Simulation summary

| compound | space group | functional | remark | result |
|---|---|---|---|---|
| Cr2SeS | C2 | HSE | - | band gap by HSE06 1.62 eV |
| HgZnGeTe4 | I-4 | r²SCAN+rVV10 | - | net moment 0.00 μB/atom |
| Li2BePCl | P4/nmm | r²SCAN | - | energy of formation -1.21 eV/atom |
| δ-BiB3O6 | - | DD-r²SCANH with spin-orbit coupling | - | excess of the least direct gap over the band gap by DD-r2SCANH 0.03 eV |
| NiAs-type TiSb | - | PBEsol with the coupling to phonons | - | Sommerfeld coefficient γ 6.07 mJ/(mol K²) |
| intermetallic PtTl2 | I4/mcm | r²SCAN | - | logarithmic mean energy of the phonons that couple in r2SCAN 5.6 meV; London penetration depth without defects in r2SCAN 53 nm; coherence length without defects in r2SCAN 255 nm; spread of the superconducting gap over the Fermi surface in r2SCAN 32 %; product of λ and the phonons' mean square energy in r2SCAN 34 meV² |
| AlB2-type ThAl2 | - | r²SCAN+rVV10, from the Fermi surface | - | mean plasma frequency 2.10 eV |
| BaIrSn3 | I4mm | r²SCAN, for the best-conducting or the mean polarisation | above a zero of ε1 at 0.94 eV that is too damped to count | energy of the lowest plasmon for the best-conducting or the mean polarisation 12.57 eV |
| hafnium molybdenum silicide (HfMoSi) | Pnma | r²SCAN, from the optical spectrum | - | plasma energy of the free electrons 3.09 eV |
| intermetallic KNaPb2 | R-3m | r²SCAN+rVV10 | - | computed band gap 0.00 eV |
| ilmenite-type TiSnO3 | R-3 | the Bethe-Salpeter equation (on r²SCAN's bands) | - | binding energy of the lowest singlet exciton by the Bethe-Salpeter equation 0.227 eV; height of the first bright exciton above the lowest singlet 0.000 meV; height of the lowest singlet exciton above the lowest triplet 9.7 meV |
| lead bismuth telluride (PbBiTe) | P3m1 | r²SCAN+rVV10 | - | net moment 0.00 μB/atom |